Simulation summary

Crystal  System  Theory  Remark  Segregation energy of the most favorable segregation site, with respect to an interstitial site in bulk TaN (negative for binding) [eV]
interstitial H at the (11-21) twin boundary in WC-type TaN  one solute atom per 0.66 nm²  PBEsol  not checked against measurements  -0.14